Simulation summary

* gaseous SnCl4⁺, doublet, cation of: tin tetrachloride: ωB97X-D3(BJ) min. Sn-Cl distance (centre to ligand) 2.223 Å, longest Sn–Cl distance from the central atom to a ligand 2.360 Å, minimum bond angle θ(Cl–Sn–Cl) 69 deg, widest Cl–Sn–Cl angle 122 deg